{"formula": "tetragonal VNbWC3 (vanadium niobium tungsten carbide)", "sg": "I4mm", "case": "+0.5% strain applied along the [100] axis", "xc": "DFT (PBEsol)", "remark": "without LO-TO splitting", "ω_max(Γ) [1/cm]": 749}
{"formula": "TiSn3S6Te2", "sg": "P3m1", "case": "-3% uniaxial strain along [11-20]", "xc": "r2SCAN+D3(BJ)", "remark": "without LO-TO splitting", "ω_max(Γ) [1/cm]": 360}
{"formula": "NaLi2LaBi2", "sg": "P-3m1", "xc": "PET-OMat-S (machine-learned potential)", "remark": "without LO-TO splitting", "ω_max(Γ) [1/cm]": 318}
{"formula": "Ti3MoAl2", "sg": "P-3m1", "xc": "HSE06 hybrid DFT", "remark": "without LO-TO splitting", "ω_max(Γ) [1/cm]": 387}
{"formula": "tetragonal ordered Cd0.75Zn0.25S", "sg": "P-4m2", "xc": "r2SCAN meta-GGA", "remark": "without LO-TO splitting", "ω_max(Γ) [1/cm]": 305}
{"formula": "HgZnSn2As4", "sg": "I-4", "xc": "PET-OMAD-S (machine-learned potential)", "remark": "without LO-TO splitting", "ω_max(Γ) [1/cm]": 228}
{"formula": "ZnHg3Se4", "sg": "Amm2", "xc": "BEEF-vdW", "remark": "without LO-TO splitting", "ω_max(Γ) [1/cm]": 173}
{"formula": "tetragonal Ca-Zr-Ir-Al compound CaZrIr2Al", "sg": "I-4m2", "xc": "PET-OMat-S (machine-learned potential)", "remark": "without LO-TO splitting", "ω_max(Γ) [1/cm]": 310}
{"formula": "In3Al2Sb2As3", "sg": "R3m", "xc": "DFT (PBEsol)", "remark": "without LO-TO splitting", "ω_max(Γ) [1/cm]": 353}
{"formula": "orthorhombic C3Mo2NTi2", "sg": "Cmmm", "xc": "PET-MAD-S 1.6 (machine-learned potential)", "remark": "without LO-TO splitting", "ω_max(Γ) [1/cm]": 730}
{"formula": "orthorhombic Mn-Zn-Al compound Mn4ZnAl", "sg": "Cmmm", "xc": "HSE06 hybrid DFT", "remark": "without LO-TO splitting", "ω_max(Γ) [1/cm]": 370}
{"formula": "La2Rh", "sg": "R-3m", "case": "-2.4% biaxial strain in the (0001) plane", "xc": "PET-MAD-S 1.6 (machine-learned potential)", "remark": "without LO-TO splitting", "ω_max(Γ) [1/cm]": 144}
{"formula": "rhombohedral Cd3Mg2Se3Te2", "sg": "R3m", "xc": "r2SCAN meta-GGA", "remark": "without LO-TO splitting", "ω_max(Γ) [1/cm]": 315}
{"formula": "hexagonal Pt-Sn compound Pt5Sn", "sg": "P-62m", "xc": "HSE06 hybrid DFT", "remark": "without LO-TO splitting", "ω_max(Γ) [1/cm]": 175}
{"formula": "cubic Cr6AlGe (chromium aluminum germanide)", "sg": "Pm-3", "xc": "r2SCAN meta-GGA", "remark": "without LO-TO splitting", "ω_max(Γ) [1/cm]": 428}
{"formula": "monoclinic Ag2S3Si", "sg": "Cc", "xc": "r2SCAN meta-GGA", "remark": "without LO-TO splitting", "ω_max(Γ) [1/cm]": 576}
{"formula": "tetragonal Sr-Co-In compound SrCo2In2", "sg": "I4/mmm", "xc": "DFT (PBEsol)", "remark": "without LO-TO splitting", "ω_max(Γ) [1/cm]": 242}
{"formula": "monoclinic Ba2SrCaS4 (barium strontium calcium sulfide)", "sg": "P2/m", "case": "+1.5% strain applied along the [100] axis", "xc": "r2SCAN meta-GGA", "remark": "without LO-TO splitting", "ω_max(Γ) [1/cm]": 250}
{"formula": "hexagonal CaCuSi2 (calcium copper silicide)", "sg": "P63/mmc", "xc": "MACE-MPA-0 (machine-learned potential)", "remark": "without LO-TO splitting", "ω_max(Γ) [1/cm]": 287}
{"formula": "orthorhombic Pb2SSe3Sn2", "sg": "Pmm2", "case": "[010] axis strained by +1.5%, remaining dimensions unchanged", "xc": "BEEF-vdW", "remark": "without LO-TO splitting", "ω_max(Γ) [1/cm]": 187}
{"formula": "BaAg3Ge", "sg": "I4mm", "case": "on the lattice of BaAg3Pb", "xc": "PET-OMAD-S (machine-learned potential)", "remark": "without LO-TO splitting", "ω_max(Γ) [1/cm]": 142}
{"formula": "FeAsS", "sg": "P21/c", "xc": "PET-OMAD-S (machine-learned potential)", "remark": "without LO-TO splitting", "ω_max(Γ) [1/cm]": 460}
{"formula": "cubic nickel disilicide (NiSi2)", "sg": "Fm-3m", "xc": "r2SCAN meta-GGA", "remark": "without LO-TO splitting", "ω_max(Γ) [1/cm]": 333}
{"formula": "trigonal Fe-Al-Sn compound Fe3Al2Sn", "sg": "P-3m1", "xc": "DFT (PBEsol)", "remark": "without LO-TO splitting", "ω_max(Γ) [1/cm]": 334}
{"formula": "tetragonal OPoSr2", "sg": "P4/nmm", "case": "[001]–[110] shear strain: +4.5%", "xc": "DFT (PBEsol)", "remark": "without LO-TO splitting", "ω_max(Γ) [1/cm]": 383}
{"formula": "tetragonal Nb-Fe-Pt-Pd compound NbFePtPd", "sg": "I-4m2", "case": "at the lattice parameters of VFePtPd", "xc": "r2SCAN meta-GGA", "remark": "without LO-TO splitting", "ω_max(Γ) [1/cm]": 214}
{"formula": "Cu4As", "sg": "I4/m", "case": "+1.2% uniaxial strain along [110]", "xc": "DFT (PBEsol)", "remark": "without LO-TO splitting", "ω_max(Γ) [1/cm]": 209}
{"formula": "tetragonal CaAg2InS4 (calcium silver indium sulfide)", "sg": "I-42m", "xc": "DFT (PBEsol)", "remark": "without LO-TO splitting", "ω_max(Γ) [1/cm]": 315}
{"formula": "trigonal AsClSe", "sg": "P3m1", "case": "ε_biax = +1.5% in the (0001) plane", "xc": "rVV10", "remark": "without LO-TO splitting", "ω_max(Γ) [1/cm]": 251}
{"formula": "rhombohedral Ca-Rh-Pt compound Ca2RhPt3", "sg": "R-3m", "xc": "r2SCAN meta-GGA", "remark": "without LO-TO splitting", "ω_max(Γ) [1/cm]": 238}
{"formula": "trigonal KNaZn2Sb2 (potassium sodium zinc antimonide)", "sg": "P-3m1", "xc": "DFT (PBEsol)", "remark": "without LO-TO splitting", "ω_max(Γ) [1/cm]": 214}
{"formula": "Rb2PdF5", "sg": "P4/mmm", "case": "-2.4% biaxial strain in the (100) plane", "xc": "SevenNet-l3i5 (machine-learned potential)", "remark": "without LO-TO splitting", "ω_max(Γ) [1/cm]": 470}